First-principles data

Formula, Symmetry, Case, Method, Remark, Result
tetragonal KSe4S4, "I-4, No. 82", -, LDA, doubtful: it includes the strain energy of another functional's geometry, "E_mix (ref. KS8 and KSe8, both I-4m2) 23.64 meV atom⁻¹"
tetragonal GaAl2P2Sb, "I-4m2, No. 119", at 1 gigapascals, PBEsol+D3(BJ), -, calculated electronic band gap 0.9 eV
tetragonal Nb-W compound NbW3, "P4/mmm, No. 123", -, LDA, -, average volume per atom 16 Å^3/atom
orthorhombic ordered SnPbS0.5SeTe0.5, "Pmm2, No. 25", -, PBEsol, -, average volume per atom 29 Å^3/atom
monoclinic Y2Fe2CSi2, "C2/m, No. 12", at 1.5 gigapascals, r2SCAN, -, lowest optical-branch frequency at the BZ center (negative for an imaginary mode) 150.6 cm-1
orthorhombic ordered Ba0.5Sr0.5CaGe, "Pmn21, No. 31", -, SevenNet-l3i5+D3(BJ) (machine-learned potential), -, bulk modulus 37 GPa
monoclinic LaBiO2Se, "P21/m, No. 11", under uniaxial strain of -1.5% in the [001] direction, r2SCAN+D3(BJ), -, calculated electronic band gap 2.7 eV
monoclinic rubidium tin hydride (RbSnH2), "C2, No. 5", at the lattice parameters of RbGeH2, r2SCAN, -, total (electronic + ionic) dielectric constant 5
VIrAl2, P4/mmm, -, r2SCAN-L, -, formation energy -0.5 eV per atom
triclinic niobium titanium tin sulfide (Nb2TiSnS8), "P-1, No. 2", -, r2SCAN+rVV10, doubtful: it includes the strain energy of another functional's geometry, formation energy -1.1 eV per atom
tetragonal Cd2OTe, "I-42d, No. 122", -, LDA, -, formation energy -0.7 eV per atom
trigonal B3PAsSb, "P3m1, No. 156", (0001) plane strained biaxially by -2.25%, HSE06, -, calculated electronic band gap 0.8 eV
MoRu2RhAl2, P4mm, -, PBEsol, -, formation energy -0.5 eV per atom
tetragonal Hf-Al-Mn compound HfAl2Mn3, "P4/mmm, No. 123", -, HSE06, -, "near-Fermi-level density of states (DOS, window half-width ≈ 0.2 eV) 0.398 states/eV per atom; spin polarization P close to the Fermi level -37.48 %; maximum local spin moment 4.139 μ_B"
cubic ordered Mg0.75Cd0.25O, "P-43m, No. 215", -, WC, without LO-TO splitting, highest Γ-point phonon frequency 519 cm-1
monoclinic CaZrGeO5, "C2/c, No. 15", (001) plane strained biaxially by -0.8%, HSE06, -, calculated electronic band gap 5.7 eV